Simulation summary

Compound, Symmetry, Case, Theory, Remark, Result
amorphous Al2O3 on monolayer MoS2, -, Al atom (bonded to 4 O at 1.81 to 1.85 Å and 1 F at 2.04 Å; bonded to the added F; 3.0 Å into the amorphous Al2O3 from the interface) at an O dangling bond (backed by two Al) with F in place of the O (charge 0; 2.0 Å into the amorphous Al2O3 from the interface) in a stack, PBEsol ΔSCF on HSE06+D3(BJ) geometries, atoms' shifts narrowly missed their lab check; one small model of the interface; the frozen core made Al's shifts 12% off in test molecules, "defect-induced shift in the Al 2p binding energy of the same atom 0.26 eV; Al 2p chemical shift due to initial-state effects, relative to the same atom in the defect-free system 0.21 eV; Al 2p ΔBE, final-state part (with defect minus without, same atom) 0.05 eV"
Al4Sb3As, "P-43m, No. 215", "interstitial C, an ordered alloy", r2SCAN+rVV10 with HSE06 band edges, "a lower state may be missing; spin-orbit coupling matters here, and is left out; a charge may not be stable", (0/-) acceptor level above the valence band 0.98 eV; (0/-) acceptor level below the conduction band 0.45 eV; (-/2-) double acceptor level above the valence band 1.13 eV; (-/2-) double acceptor level below the conduction band 0.29 eV
reaction Ir(C2H4)2(acac)* → Ir(C2H4)2* + acac* on Ir(111) precovered with 7.4 O per nm², -, "1.61 nm² cell, acac: acetylacetonate", harmonic transition-state theory on r2SCAN+rVV10//rev-vdW-DF2, "the same calculation in rev-vdW-DF2 missed its lab check on clean surfaces' barriers; may be too fast, as any rise to the separated fragments isn't counted", "log10 of the forward rate coefficient in s⁻¹ at 200 °C 4.2; log10 of the forward rate coefficient in s⁻¹ at 300 °C 6.2; log10 of the forward rate coefficient in s⁻¹ at 400 °C 7.7; log10(reaction probability per collision from the gas) at 300 °C, site blocking by the layer ignored 0.0"
monoclinic hafnium dioxide, "P2_1/c, No. 14", "pair made of a substitutional La impurity at the Hf site and a substitutional F impurity at the O site, charge -1, spin 1/2, on the O site with 3 Hf at a mean 2.08 Å, about C1 symmetry, nucleus: La with 6 O at 2.22 to 2.43 Å and 1 F at 2.34 Å, part of the defect, 4.23 Å from the atom with the most spin", r2SCAN on HSE06 geometries, this charge is never the stable one, atomic spin population (Voronoi partitioning) 0.001 electrons
Nb2O5 glass, -, "reaction Nb-O + H2 → Nb-H + H-O of one molecule with one Nb-O bond, at one 2 Å bond picked as typical, with the attacked Nb bonded to 6 O, and the leaving O to 2 Nb at an angle of 163° to the bond", rev-vdW-DF2 on r2SCAN+rVV10 geometries, "barely checked against measurements; a learned potential made the glass; probably about 0.2 eV too low, to judge by coupled cluster on molecules; the search is unsure in glasses with a metal; reducing the cations instead may be far more favourable; the attacked bond doesn't fully break; a higher saddle may lie on the way", transition state energy E_TS (referenced to the free gas and pristine glass) 1.79 eV; transition-state energy above the molecule's lowest state beside the bond 1.27 eV
"bond-breaking step MoOCl4* → MoOCl3* + Cl* on aluminum-precovered molybdenum (321), 5.4 Al nm⁻²", -, 1.11 nm² cell, rev-vdW-DF2, -, "Mo–Cl distance in the transition state, breaking bond 3.02 Å; imaginary frequency of the transition state (magnitude, rigid slab) 64 cm-1; net Bader charge of the adsorbate at the transition state -2.92 e; ΔE_ZPE‡ for the forward reaction -0.01 eV"
amorphous oxide with a metal composition of In:Ga:Zn = 1:3:2, -, "O atom (neighbours Ga at 1.87 Å (which has 4 O), Zn at 1.88 Å (3 O), In at 2.07 Å (5 O); 3.83 Å from the defect) at an O vacancy (charge 0; the missing O was bonded to 2 In, 1 Ga and 1 Zn; nearest metals In at 1.8 Å, Zn at 1.9 Å, In at 2.3 Å, Zn at 3.2 Å and Ga at 3.2 Å), 1 eV broadening, energy scale calibrated to ZnO's measured peak", LAK with a full core hole on r2SCAN geometries, such values missed their lab check; a learned potential made the glass; includes a lasting rearrangement of the glass, "photon energy at which the O K-edge absorption cross section first reaches 0.25 Mb 531.80 eV; normalized first moment of the O K-edge XAS spectrum over 528–548 eV 538.86 eV; energy of the 1st of 3 peaks in the oxygen K-edge X-ray absorption spectrum 533.5 eV; E_peak (O K-edge XAS, 2nd of 3 peaks) 537.5 eV; energy of the 3rd of 3 absorption maxima at the oxygen K edge 546.9 eV"
"HfO2:Nd (Pca2₁, 6.25% cation-site substitution, 1.56% of O sites vacant for charge balance)", -, "(111) film at -2% biaxial strain, one quasi-random Hf30Nd2O63 cell, uniform polarization reversal with oxygen crossing the cation planes, through Pbcm", r2SCAN+rVV10, this method missed its lab check; real films switch at far lower fields, "ideal coercive field from the steepest point of the switching energy profile, forward 15.4 MV/cm; homogeneous-switching coercive field from the path's steepest slope, backward 16.4 MV/cm"
W2C (tungsten hemicarbide), "P-31m, No. 162", "substitutional Ir impurity at the W site, rich limits set by the pure elements or spontaneous vacancies, ignoring other compounds", optB86b-vdW on r2SCAN geometries, not checked against measurements, "Ir impurity formation energy in the W-rich limit, referenced to bulk Ir 1.16 eV; Ir impurity formation energy in the C-rich limit, referenced to bulk Ir 1.08 eV"
a-In-Ga-O (cation ratio In:Ga = 3:1), -, "O atom (bonded to 1 In and 2 Ga; 3.77 Å from the defect) at interstitial H (charge -1; as a hydroxyl; nearest metals Ga at 2.3 Å, In at 2.6 Å, In at 2.8 Å, Ga at 3.0 Å and In at 3.3 Å)", LAK on r2SCAN geometries, "such values missed their lab check; a learned potential made the glass; the structure isn't a minimum in HSE06; it may ionize in a larger cell; metals trap two of the electrons, and in HSE06 such forms are almost never as stable as charge +1; includes a lasting rearrangement of the glass", ¹⁷O C_Q 3.66 MHz
InGaZnO4 in the amorphous phase, -, metal atom (of those within 4 Å) whose 1s level changes most at interstitial H (charge +1), r2SCAN ΔSCF, "not checked against measurements; a learned potential made the glass; without the cell's charged background, about 0.2 eV higher per unit of positive charge; some sites aren't minima in HSE06; some sites include a lasting rearrangement of the glass", "mean Zn 2p core-level binding-energy shift over 27 Zn sites (relative to the Zn mean in the defect-free film) 0.14 eV; Zn 2p XPS binding-energy shift from the element's average in the defect-free film (lowest of 27 sites occupied by Zn) -0.43 eV; Zn 2p core-level shift (CLS) from the mean Zn 2p BE of the defect-free film, maximum across the 27 sites that are Zn 0.67 eV; mean Zn 2p binding energy of the 9 sites bound to 5 O minus that of all Zn atoms in the defect-free film 0.06 eV"
reaction RhCl(CO)2* + Al* → Rh(CO)2* + AlCl* on Rh(111) precovered with 11.9 Al per nm², -, 1.01 nm² cell, rev-vdW-DF2, "this method missed its lab check on clean surfaces' barriers; a bond is so stretched that an adsorbate may be little more than its pieces; an adsorbed state may be short-lived; it may split as it lands; the surface itself rearranges; the layer rearranges into a higher form than its reference, and a lower one may exist; the search may have missed a lower arrangement of the layer; the barrier may be too low, as DFT didn't follow the whole path; no saddle, as the path falls straight to the products", peak energy of the proposed reaction pathway with respect to the separately adsorbed reactants 0.09 eV
F at the (20-21)[1-210] symmetric tilt grain boundary of hcp Ru, -, "substituting for Ru 0.8 Å from the boundary plane, one solute atom per 0.72 nm²", r2SCAN meta-GGA, this method missed its lab check, segregation energy from substitutional solution in bulk ruthenium (negative when the solute is bound) -1.36 eV
bare β-Ga2O3(010), -, "Cl atom (bonded to 2 Ga of the surface) of reacted Cl2 (split into Cl (on O) and Cl (on Ga)), coverage 0.73 per nm²", HSE06 ΔSCF on r2SCAN+rVV10 geometries, "not checked against measurements; the surface is metastable, as it has a lower form; other products may be lower", ΔBE(Cl 2p3/2) vs. Cl bonded to Cl in Cl2(g) -2.35 eV
clean MgO(100) slab, -, "surface O atom (bonded to 5 Mg, and to Ti of the adsorbate; 0.2 Å above the adsorbate-free surface's top heavy atom) beside the adsorbed product of the step TiCl4 → TiCl3* + Cl*, coverage 0.71 per nm²", PBEsol ΔSCF on r2SCAN+rVV10 geometries, "its lab check passed, but had no case like this; the product may have lower forms", "E_B(O 1s) (adsorbate-free surface E_vac = 0, calibrated to one experimental line) 534.69 eV; E_B(O 1s) − E_B(substrate O 1s) 0.65 eV"
wurtzite zinc monoxide, -, "pair made of a substitutional Sn impurity at the Zn site and a substitutional Mg impurity at the Zn site, charge +1, spin 1/2, about Cs symmetry, nucleus: Sn with 4 O at 2.02 to 2.03 Å, part of the defect and with the most spin", DD-PBE0 on HSE06 geometries, probably depends on the cell's size; the isotropic part lacks core polarization, isotropic ¹¹⁹Sn hyperfine coupling constant A_iso -9223 MHz; ¹¹⁹Sn dipolar hyperfine coupling T (A∥ = a_iso + 2T) -0.28 MHz
the aqueous equilibrium [Pt(OH)4(H2O)2] + HSO4⁻ + H⁺ ⇌ [Pt(SO4)(OH)2(H2O)3] + H2O, -, "ligand, in any protonation state: sulfate", r2SCAN-D4/SMD//B3LYP-D4 with no outer waters and a literature proton hydration energy, "not checked against measurements, and ωB97M-V/SMD's mean absolute error on binding constants is 9.3 log units", log10 equilibrium constant (25 °C) 6.8
m-zirconium oxide, -, "pair made of a substitutional Ge impurity at the Zr site and a substitutional Ge impurity at the Zr site, charge +1, spin 1/2, about Ci symmetry, nucleus: Zr with 7 O at 2.03 to 2.44 Å, 3.92 Å from the atom with the most spin, mean of 2 alike", PBEsol on HSE06 geometries, the isotropic part lacks core polarization, "b(⁹¹Zr) (axial hf coupling, A∥ = a + 2b) -0.49 MHz"
"hydroxylated rutile SnO2(110), with 4.7 terminal OH and 4.7 bridging OH per nm²", -, "reaction OH* + NH3 → NH2* + H2O (surface group's replacement), 1.29 nm² cell", rev-vdW-DF2//r2SCAN+rVV10, not checked against measurements; sensitive to the slab's thickness, "adsorption energy before reaction (negative if bound) -0.58 eV; energy of reaction from isolated reactants to adsorbed products, before any product desorbs -0.15 eV"
3C-carborundum, -, "substitutional Pt impurity at the Si site, charge +1, 1 unpaired electron, no free-carrier scattering", r2SCAN + T-matrix and Boltzmann transport, "this method missed its lab check on dopants that give free carriers; the defect's scattering is probably a little low; leaves out scattering by the defect's spin or reorientation; rough, as its electronic state depends on the k-points; sensitive to a small gap between the defect's levels", "phononic thermal conductivity at 300 K with 1 × 10¹⁷ defects per cubic centimeter 479 W/(m K); k_L (300 K, defect conc. 1e18 cm⁻³) 398 W/(m K); phonon contribution to the thermal conductivity at 300 K with 1 × 10¹⁹ defects per cm³ 249 W/(m K); phonon thermal conductivity at 300 K and a defect density of 1 × 10²⁰ cm⁻³ 89.2 W/(m K); lattice thermal conductivity (LTC) with 1 × 10^21 defects/cm^3 at T = 300 K 17.5 W/(m K)"
Si(111):H (1 H per top Si) + 3.5 HF/nm², -, "recoil ejection of F from the surface, kick along the outward normal to the F atom, which has 1 F-Si bond to the surface and lies 0.28 Å below the highest atom, 1.15 nm² cell at 0 K", r2SCAN+rVV10 on r2SCAN geometries, the same calculation in r2SCAN missed its lab check on differences between elements' cohesive energies, single-point removal energy of neutral F with no geometry optimization 6.80 eV
a free-standing (101) film of 6 cation layers cut from anatase (I41/amd) TiO2, -, "2×1 cell, bare, doped with 1 N for O and 1 F for O per 39 Å² cell, dopants in the second cation layer", r2SCAN+rVV10, not checked against measurements, mean doping-induced bond-vector change in cation layer 1 from the dopant-side face 0.06 Å; mean doping-induced bond-vector change in cation layer 2 from the dopant-side face 0.12 Å; mean doping-induced bond-vector change in cation layer 3 from the dopant-side face 0.06 Å; mean doping-induced bond-vector change in cation layer 4 from the dopant-side face 0.03 Å; mean doping-induced bond-vector change in cation layer 5 from the dopant-side face 0.01 Å; mean doping-induced bond-vector change in cation layer 6 from the dopant-side face 0.01 Å
amorphous In-Ga oxide (In:Ga = 2:1), -, "O atom (bonded to 1 In and 2 Ga; 3.36 Å from the defect) at interstitial H (charge +1; as a hydroxyl; nearest metals In at 2.4 Å, In at 2.4 Å, In at 2.7 Å, Ga at 2.7 Å and Ga at 2.9 Å)", HSE06 on r2SCAN geometries, such values missed their lab check; a learned potential made the glass, ¹⁷O C_Q 5.74 MHz
aqueous oxidation of the Ge-Ge bond of Ge(OGeH3)(GeH3)2-GeH3 (a cluster model of germanium under its native oxide) by HO2⁻, -, "3 further explicit waters, etchant at 1 mol/L, multistep oxidation", r2SCAN-D4/SMD//B3LYP-D4, this method missed its lab check; ωB97M-V's barriers for Ge and SiGe are far above those from measured etch rates, activation free energy at 25 °C (largest rise from the reactants or any earlier minimum) 33.1 kJ mol⁻¹; log10 of the per-bond transition state theory rate in s⁻¹ at 25 °C in 1 M etchant 7.0